DFT results

## clean (111) surface of copper, reaction Hf(NMe2)4 → Hf(NMe2)3* + NMe2* (Hf(NMe2)4 = tetrakis(dimethylamido)hafnium) at a full inhibitor layer of HCOOH (bound by HCOOH → CHO2* + ½ H2; 6.7 per nm²), surface cell area 1.48 nm²
rev-vdW-DF2//r2SCAN+rVV10 results
remark: not checked against measurements; the inhibitors move aside, over an unknown barrier
reaction energy (from the separated reactants to the adsorbed products): -1.02 eV

## amorphous HfO2 with 6.7 OH per nm², reaction O-H* + Ru(EtCp)2 → O-Ru(EtCp)* + EtCpH (Ru(EtCp)2 = bis(ethylcyclopentadienyl)ruthenium) at a full inhibitor layer of ethanol (bound by EtOH + OH* → C2H5O* + H2O; 5.9 per nm²), less one molecule per cell,, 1.19 nm² cell
optB88-vdW//r2SCAN+rVV10 results
remark: not checked against measurements; one patch of a glass that a learned potential made
reaction energy (from the separated reactants to the adsorbed products): 1.34 eV
reaction energy (from the separated reactants to the separated products): 2.27 eV

## reaction Ru(tmm)* → Ru* + tmm* on Ru(0001), tmm: trimethylenemethane
optB88-vdW//rev-vdW-DF2 results
remark: this method puts whole depositions too far uphill
reaction energy (each species adsorbed separately): -0.46 eV

## the reaction Mo(CH2CHCH2)4* → Mo(CH2CHCH2)3* + CH2CHCH2* on Mo(110)
optB88-vdW//rev-vdW-DF2 results
remark: this method puts whole depositions too far uphill
reaction energy (each species adsorbed separately): -4.08 eV

## Mo(HCl)(NH2)Cl* → Mo(NH2)Cl* + HCl* on the Mo/N-terminated β-Mo2N(001) surface
optB88-vdW//rev-vdW-DF2 results
remark: this method puts whole depositions too far uphill; the program warned about an electronic state
reaction energy (each species adsorbed separately): 0.00 eV

## *CH3OH + *F → *CH3O + *HF on Ir(211)
RPBE//rev-vdW-DF2 results
remark: not checked against measurements
reaction energy (each species adsorbed separately): 0.04 eV

## model SiOCH: methylated a-SiO2, 2.8 Si-CH3 nm⁻², 1.4 OH nm⁻², reaction O-H* + Mo(C6H6)2 → O-Mo(C6H6)(C6H6·H)*, surface cell area 1.45 nm²
rev-vdW-DF2//r2SCAN+rVV10 results
remark: not checked against measurements; a structure isn't fully relaxed; one patch of a glass that a learned potential made; the slab may have a lower form
reaction energy (from the separated reactants to the adsorbed products): -0.39 eV

## otherwise H-terminated Si(001)-2×1 with +1.5% in-plane strain, reaction Cl* + H* → HCl(g) (recombinative desorption) at the two atoms of one dimer (Si-Cl and Si-H), 2.44 nm² supercell
r2SCAN+rVV10 results
remark: not checked against measurements; a bare dimer is flat rather than buckled in some state; on this stretched face a flat dimer may be lower
reaction energy (to the separated products): 3.06 eV

## *SiHCl3 → *SiHCl2 + *Cl over Rh(211)
RPBE//rev-vdW-DF2 results
remark: not checked against measurements
reaction energy (each species adsorbed separately): -1.77 eV

## Ti(CH2)Cl3(ads) → TiCl3(ads) + CH2(ads) on C49-TiSi2(021) (Si termination, a < c < b)
optB88-vdW//rev-vdW-DF2 results
remark: this method puts whole depositions too far uphill; the surface itself rearranges
reaction energy (each species adsorbed separately): -0.41 eV

## Ag(111) + 0.9 Br nm⁻² (terrace), etch step *AgBr + *Br → AgBr2(g) (the Ag is an adatom, and takes Br from the terrace), 1.15 nm² supercell
rev-vdW-DF2//r2SCAN+rVV10 results
remark: not checked against measurements
reaction energy (to the adsorbed products, before desorption): 0.00 eV
reaction energy (to the adsorbed product in its lowest form found): -0.13 eV

## surface reaction Si2H6(ads) + Cl(ads) → SiH3SiH2(ads) + HCl(ads) on Si-terminated hexagonal MoSi2(10-11)
RPBE//rev-vdW-DF2 results
remark: not checked against measurements; a bond is so stretched that an adsorbate may be little more than its pieces
reaction energy (each species adsorbed separately): 0.52 eV